First-principles data

formula & space group & system & functional & result \\
\hline
Mg4Pd5Sb4 & R3m & - & r²SCAN+rVV10 & mass per unit volume 7.33 g/cc; decomposition energy (negative if stable) 8 meV/atom; cohesive energy 3.76 eV atom⁻¹; density of states at the Fermi level 0.35 per eV per atom \\
intermetallic MnCu$_4$In(10$\bar{1}$2) surface & P6$_3$mc, No. 186 & - & DFT (r2SCAN) & surface energy per unit area 1.6 J m-2 \\
potassium sodium aluminum arsenide (K$_2$NaAlAs$_2$) & Ibam, No. 72 & - & hybrid DFT (HSE06) & computed bandgap energy 1.9 eV \\
iron aluminum silicide (Fe$_4$AlSi$_3$) & P4/mmm, No. 123 & (100)-oriented surface & the study of adsorption in BEEF-vdW (on RPBE's structures) & BEEF-vdW ensemble uncertainty in the H adsorption energy 0.09 eV; BEEF-vdW ensemble uncertainty in the S adsorption energy 0.17 eV; BEEF-vdW ensemble uncertainty in the adsorption energy difference between H and S 0.14 eV \\
MgCu$_{2}$SiTe$_{4}$ & I-42m, no. 121 & - & r²SCAN+rVV10 & elongation of the Wulff polyhedron 1; ECS flatness 1.18; Wulff-averaged surface energy 0.528 J m-2; formation energy of a 5-nanometer particle -0.202 eV atom⁻¹; Wadell sphericity of the Wulff polyhedron 0.95 \\
thallium terbium telluride (TlTbTe$_4$) & P4/nbm, No. 125 & - & DFT (r2SCAN) & heat of formation -0.8 eV atom⁻¹ \\
clinopyroxene CaCoGe$_2$O$_6$ & - & ion: Li, by: interstitial, directions: 1 & a search for hops corrected in HSE06 (with a learned potential, which alone relaxed some or all structures) & HSE06 migration barrier of interstitial Li along the lowest-energy path 0.692 eV \\
MgHgSe2 & P-4m2 & - & r²SCAN+rVV10, without spin-orbit coupling, at 300 K & electron density-of-states effective mass 0.12 m0; hole density-of-states effective mass 1.55 m0 \\